Calculated properties

orthorhombic Mg14NbSb (Amm2, no. 38); DFT-r2SCAN; Nb 4d electron count per atom (filled states): 5.0; centre of gravity of the occupied Nb 4d states with respect to the Fermi energy: -1.53 eV; Sb 5s electron count per atom (filled states): 1.8; centre of gravity of the occupied Sb 5s states with respect to the Fermi energy: -10.06 eV; Sb 5p electron count per atom (filled states): 4.4; centre of gravity of the occupied Sb 5p states with respect to the Fermi energy: -3.64 eV
tetragonal Mg3Cu2 (P4/mbm, no. 127); DFT-r2SCAN; G: 37.9 GPa; tensile modulus: 95.0 GPa; Poisson's ratio σ: 0.25; density: 3.93 g/cm³; bulk modulus of elasticity: 64.1 GPa; universal anisotropy index A^U: 1.1
monoclinic LaNb4S8 (C2/m, no. 12); DFT-r2SCAN; average atomic basin volume of lanthanum from Bader analysis: 23.0 Å^3; average atomic basin volume of niobium from Bader analysis: 12.9 Å^3; average atomic basin volume of sulfur from Bader analysis: 26.8 Å^3
trigonal TlSrUCl6 (P-31c, no. 163); r²SCAN+U; fully spin-polarised energy range at the top of the valence band: 2.49 eV; width of the fully spin-polarized energy window above the CBM: 0.19 eV
trigonal RbCdSbBr6 (P312, no. 149); r²SCAN+rVV10; V_zz at the Sb nucleus: -0.30 ×10²¹ V/m²; EFG asymmetry parameter η at the Sb site: 0.00; size of the Sb NMR quadrupolar coupling C_Q: 3.93 MHz; highest Sb NQR frequency: 1.18 MHz; V_zz at the Br nucleus: -20.0 ×10²¹ V/m²; EFG asymmetry parameter η at the Br site: 0.85
Ta6VOs (I4/mmm); DFT-r2SCAN; optical dielectric constant (real part, 633 nm): -0.63; imaginary part of the dielectric function at 633 nm: 21
SrGeO3 (P21/c); DFT-r2SCAN; m_h* (∥ b): 6.3 m₀; hole effective mass at 8° from the a axis: 9.2 m₀; hole effective mass at 8° from the normal to the ab plane: 18 m₀
orthorhombic MgNiGe3 (Cmmm, no. 65); DFT-r2SCAN; density of states at the Fermi level: 0.26 per eV per atom
Zr4GaC2P (P-6m2); DFT-r2SCAN; centre of gravity of the occupied C 2p states with respect to the Fermi energy: -2.95 eV; P 3p electron count per atom (filled states): 3.8; centre of gravity of the occupied P 3p states with respect to the Fermi energy: -2.93 eV
orthorhombic Sc5Sb (Cmmm, no. 65); DFT-r2SCAN; average net Bader charge per Sb atom: -2.20 e
rhombohedral Ag3Bi3ZrS8 (R-3m, no. 166); r²SCAN shifted to the HSE06 gap; n_∞: 3.43; electronic part of the relative permittivity (ε_el): 11.8; refractive index at 589 nm: 4.57; birefringence in the long-wavelength limit: 0.398; Δn at 589 nm: 1.239; photon energy at which the direct absorption coefficient reaches 1 μm⁻¹: 2.05 eV
cubic ErMg (Pm-3m, no. 221); DFT-r2SCAN; average atomic basin volume of erbium from Bader analysis: 26.1 Å^3; average atomic basin volume of magnesium from Bader analysis: 27.1 Å^3
Hf2FeCu3Al2 (P3m1); DFT-r2SCAN; logarithmic derivative of the magnetic moment with respect to volume: 2.34; bulk modulus of elasticity: 141 GPa
orthorhombic La2Ir2Cu (Immm, no. 71); DFT-r2SCAN (remark: metallic, and in good metals electrons carry most of the heat); electronic contribution to the thermal conductivity at 300 K (Wiedemann–Franz law): 17 W m-1 K-1; B/G: 4.74; speed of sound (longitudinal): 3.56 km s⁻¹; transverse acoustic velocity: 1.44 km s⁻¹; mean sound velocity v_m: 1.64 km s⁻¹; characteristic Debye temperature Θ: 175 K; theoretical minimum κ_L: 0.47 W m-1 K-1
tetragonal CaMn2C2 (I4/mmm, no. 139); DFT-r2SCAN; average interband ε₂ between 800 and 2500 nm: 17
tetragonal ZnGaAl5 (P4/mmm, no. 123); DFT-r2SCAN; bare conduction-electron plasma energy E_p: 9.75 eV; smallest principal Drude plasma energy ħω_p: 8.92 eV; lowest plasmon energy ħω_pl: 14.68 eV; plasmonic figure of merit −ε′/ε″ at 633 nm: 1.0; solar-weighted absorptance of an optically thick sample: 14 %; VLT (10 nm film): 8 %